Computed values

the surface reaction Rh(acac)2(ads) + O(ads) → Rh(CH3C(O)CHC(CH2)O)(acac)(ads) + OH(ads) on Rh(111) (acac: acetylacetonate) was studied in rev-vdW-DF2 (remark: this method missed its lab check), where its energy barrier measured from the isolated adsorbed reactants equals 1.00 eV.

Within r2SCAN+rVV10//rev-vdW-DF2, the reaction hfac* + O* → CF3C(O)CC(CF3)O* + OH* on Ru(0001) (hfac: hexafluoroacetylacetonate) (remark: the same calculation in rev-vdW-DF2 missed its lab check; a much lower path may exist) is found to have an energy barrier measured from the isolated adsorbed reactants of 2.13 eV.

the reaction CH2CHC(O)CCHC* + O* → CHCHC(O)CCHC* + OH* on the Mo(110) surface was studied in rev-vdW-DF2 (remark: this method missed its lab check), where its energy barrier measured from the isolated adsorbed reactants equals 1.41 eV.